DFT results

## TlBa2TaO6 (space group Fm-3m), species: CO2
r²SCAN results
energy release (−ΔE) on reactive uptake of CO2: 1.83 eV per molecule
first-step CO2 uptake by mass: 4.4 %

## cubic Ba2ScOsO6 (space group Fm-3m, #225)
r²SCAN results
energy release (−ΔE) on reactive uptake of CO2: 1.14 eV per molecule
first-step CO2 uptake by mass: 10.9 %

## double perovskite Sr2MgReO6
r²SCAN results
energy release (−ΔE) on reactive uptake of CO2: 1.43 eV per molecule
first-step CO2 uptake by mass: 15.2 %